[PBE+D3] hexagonal Na3P in No. 194: conduction-band effective mass = 0.09 m₀
[DFT (LDA)] ilmenite-type GeMgO3: conduction-band effective mass = 0.34 m₀
[MS2] fluorite CeO2, biaxially strained by +1.5% in the (001) plane, cell otherwise fixed (remark: doubtful): conduction-band effective mass = 3.36 m₀
[DFT-PBEsol] rock-salt BaTe in Fm-3m, +1.5% uniaxial strain along [110] (remark: doubtful): conduction-band effective mass = 0.35 m₀
[optB86b-vdW] rock-salt SeSr, +1.5% strain applied along the [001] axis (remark: doubtful): conduction-band effective mass = 0.39 m₀
[DFT-PBEsol] GeMgN2 in No. 156, (0001)-plane biaxial strain: -1.5%: conduction-band effective mass = 0.14 m₀
[DFT (LDA)] wurtzite AlN in No. 186, (0001)-plane biaxial strain: +2%: conduction-band effective mass = 0.32 m₀
[DFT-PBEsol] ordered Ga0.5Al0.5N in No. 166, at the lattice parameters of InAlN2: conduction-band effective mass = 0.27 m₀
[TASK] B3 AlAs, under uniaxial strain of -3% in the [111] direction, other dimensions fixed: conduction-band effective mass = 0.30 m₀; vs measured: unstrained AlAs (zinc blende, F-43m): electron mass = 0.71 m_e (density-of-states)
[DFT-r2SCAN] hexagonal La2O2S in P-3m1, +2.4% biaxial strain in the (0001) plane: conduction-band effective mass = 0.99 m₀
[PBEsol+D3(BJ)] β-N3Na, under an applied pressure of 10 GPa: conduction-band effective mass = 1.27 m₀
[DFT-PBEsol] BeZnS2 in P3m1, +1% uniaxial strain along [0001] (remark: doubtful): conduction-band effective mass = 0.50 m₀